{"formula": "TaSnSe2", "sg": "P63/mmc", "case": "(11-20) surface, 6.8 Å film", "xc": "r²SCAN", "theoretical bandgap energy [eV]": 0.0}
{"formula": "A15 V3Si", "sg": "Pm-3n", "case": "Ni substituting for V, 1 in 24", "xc": "GGA-PBEsol", "electronic density of states near the Fermi level (within about 0.4 eV) [states/eV per atom]": 1.060}
{"formula": "Nb2S5", "sg": "C2/c, No. 15", "xc": "PET-OMAD-S (machine-learned potential)", "formation enthalpy [eV per atom]": -0.7}
{"formula": "Ta3Al", "sg": "Pm-3n, No. 223", "case": "Zr_Ta defect, 1/24 substitution", "xc": "SevenNet-l3i5 (machine-learned potential)", "substitution energy E_sub [eV]": 0.3}
{"formula": "Cd5HgSe6", "sg": "Cm", "case": "Cu substituting for Cd (site 4 of 5), 1 in 15", "xc": "GGA-PBEsol", "remark": "doubtful", "total magnetic moment per cell [μB]": 0.234, "maximum spin magnetic moment on a single atom [μB]": 0.064}
{"formula": "L12 trinickel aluminide", "case": "Pb_Ni defect, x_Pb = 4.17%", "xc": "PBEsol+DMFT", "largest screened d-shell local moment in the paramagnetic phase [μB]": 0.171, "largest unscreened (instantaneous) d-shell local moment [μB]": 1.014}
{"formula": "FePdP", "sg": "P4/nmm, No. 129", "xc": "r²SCAN+rVV10", "electronic density of states near the Fermi level (within about 0.2 eV) [states/eV per atom]": 0.845}
{"formula": "TaWB2", "sg": "Pm", "xc": "r²SCAN", "theoretical density [g/cm^3]": 14.87, "mean nearest-neighbor separation [Å]": 2.118, "average distance from W to its 7 nearest neighbors [Å]": 2.388, "average distance from Ta to its 7 nearest neighbors [Å]": 2.394}